hydroxylated (1̄11) surface of monoclinic ZrO₂, with 4.5 bridging OH groups per nm², reaction O-H* + Zr(NMe2)4 → O-Zr(NMe2)3* + HNMe2 (Zr(NMe2)4 = tetrakis(dimethylamido)zirconium) at a full inhibitor layer of acetic acid (bound by AcOH + OH* → C2H3O2* + H2O; 4.5 per nm²), less one molecule per cell,, 1.33 nm² surface unit cell by optB88-vdW//r²SCAN+rVV10 (remark: not checked against measurements) -> reaction energy (from the separated reactants to the adsorbed products) -1.76 eV, reaction energy (from the separated reactants to the separated products) -2.03 eV
SiI₃N(C(CH₃)(NCH₃))(CH₃)* → Me-amd* + SiI₃* on the Ru/Si-terminated (110) surface of CsCl-type RuSi, Me-amd: N,N'-dimethylacetamidinate by RPBE//rev-vdW-DF2 (remark: not checked against measurements; a lower, chelated state may have been missed) -> reaction energy (each species adsorbed separately) -2.01 eV
surface reaction NHN_ads → NH_ads + N_ads on single-crystal Cu(111) by RPBE//rev-vdW-DF2 (remark: not checked against measurements) -> reaction energy (each species adsorbed separately) 0.30 eV
decomposition step of surface-bound cyclic CH(O)CH₂CH₂CHCHCH to cyclic CH(O)CH₂CHCHCHCH plus adsorbed H on Rh(111) by RPBE//rev-vdW-DF2 (remark: not checked against measurements) -> reaction energy (each species adsorbed separately) 0.00 eV
Ru(101̄0) (clean surface), reaction SiMe3(NMe2) → C5H14NSi* + H* (by C-H scission; SiMe3(NMe2) = (dimethylamino)trimethylsilane), 0.92 nm² surface unit cell by r²SCAN+rVV10 (remark: not checked against measurements; r2SCAN+rVV10's magnetism here may be an artefact) -> reaction energy (from the separated reactants to the adsorbed products, with the surface annealed) -2.36 eV
otherwise H-covered Si(001)-2×1 with rebonded SB steps, reaction Ga(CH3)3(g) → Ga(CH3)2* + CH3* (dissociative adsorption) at two neighbouring rebonded atoms at a step's foot (bare Si and bare Si), 4.73 nm² cell by r²SCAN+rVV10 (remark: not checked against measurements) -> reaction energy (from the separated reactants to the product) -3.01 eV
amorphous Hf2Si2O5N2, reaction Hf-N + H2O → Hf-OH + H-N of one molecule with one Hf-N bond, at one 2.17 Å bond picked as typical, with the attacked Hf bonded to 3 N and 5 O, and the leaving N to 1 Si and 3 Hf at angles of 90°, 109° and 125° to the bond by PBE0-D3(BJ) on r²SCAN+rVV10 geometries (remark: the same calculation in r2SCAN+rVV10 missed its lab check on reaction energies; a learned potential made the glass; other bonds change too; the search is unsure in glasses with a metal; the attacked bond doesn't fully break) -> reaction energy (from the free gas and the empty glass, negative if favourable) 0.40 eV
OH-terminated amorphous HfO₂ (6.7 OH nm⁻²), reaction SiMe2(tBu)(NMe2) → SiMe2(tBu)* + NMe2* (with further changes of bonds; SiMe2(tBu)(NMe2) = (tert-butyl)(dimethylamino)dimethylsilane), 1.19 nm² surface unit cell by HSE06-D3(BJ)//r²SCAN+rVV10 (remark: not checked against measurements; one patch of a glass that a learned potential made; other bonds change too) -> reaction energy (from the separated reactants to the adsorbed products) -2.42 eV
conversion of adsorbed CH₃C(CH₂)O and adsorbed oxygen into adsorbed CH₃C(CH)O and adsorbed OH on Mo(110) by RPBE//rev-vdW-DF2 (remark: not checked against measurements) -> reaction energy (each species adsorbed separately) 0.73 eV
cyclo[CH₂CH₂CH₂CH₂CH₂CH]* -> cyclo[CH₂CH₂CH₂CH₂CHCH]* + H* on Si-terminated Mo₃Si(110) by r²SCAN+rVV10//rev-vdW-DF2 (remark: not checked against measurements) -> reaction energy (each species adsorbed separately) 0.96 eV
conversion of adsorbed CH₂CO and adsorbed oxygen into adsorbed CHCO and adsorbed OH on Pt(111) by optB88-vdW//rev-vdW-DF2 (remark: not checked against measurements) -> reaction energy (each species adsorbed separately) 0.03 eV
amorphous Al2O3 with 7.2 OH per nm², reaction OH* + Hacac → acac* + H2O (Hacac = acetylacetone (enol)), 1.11 nm² cell by optB88-vdW//r²SCAN+rVV10 (remark: not checked against measurements; one patch of a glass that a learned potential made; the slab has a lower form) -> reaction energy (from the separated reactants to the separated products, with the surface annealed) -0.50 eV
cleavage of hydrogen from surface-bound CH₃C(CH₃)NH, with CH₃C(CH₃)N and H both staying adsorbed, on Al₃Ta(110) terminated by aluminum by optB88-vdW//rev-vdW-DF2 (remark: not checked against measurements) -> reaction energy (each species adsorbed separately) -0.25 eV
a-MgSiO₃, reaction Mg-O + H2O → Mg-OH + H-O of one molecule with one Mg-O bond, minimum over the sampled bonds of this type by r²SCAN+rVV10 (remark: this method missed its lab check on reaction energies; a learned potential made the glass; the search is unsure in glasses with a metal; the attacked bond doesn't fully break) -> reaction energy (from the free gas and the empty glass, negative if favourable) -1.14 eV
SiCH₃(ads) → CH₃(ads) + Si(ads) on NiSi(111) (Ni/Si termination) by r²SCAN+rVV10//rev-vdW-DF2 (remark: not checked against measurements) -> reaction energy (each species adsorbed separately) -0.33 eV
Ti(NH₃)Cl₄* dissociation to Ti(NH₂)Cl₄* + H* on the TiN(100) surface exposing both N and Ti by rev-vdW-DF2 (remark: this method puts whole depositions too far uphill) -> reaction energy (each species adsorbed separately) 0.91 eV